Calculated properties

1. otherwise hydrogen-covered silicon (110) face, band of the antisymmetric stretch of H bonded to two Si (one mode per cell) at the reacting site after the step Si2H5* → SiH* + SiH4(g) (at two bonded surface atoms (Si-Si2H5 and Si-H)), 1.3 nm² cell: PBEsol (remark: not checked against measurements; the product may have lower forms; rough, from few k-points) IR intensity per cell summed over both in-plane directions 470 km/mol
2. amorphous SiO<sub>2</sub> slab bearing 4.1 OH per square nanometer of surface, band of the rock of CH3 bonded to Si (the 2nd highest in wavenumber of 3 such; one mode per cell) at the reacting site after the step O-H* + SiMe3(NMe2) → O-SiMe2(NMe2)* + CH4, 1.5 nm² cell: PBEsol (remark: not checked against measurements; one small patch, and a learned potential made the glass; the product may have lower forms) infrared intensity per cell for polarization perpendicular to the surface 13 km/mol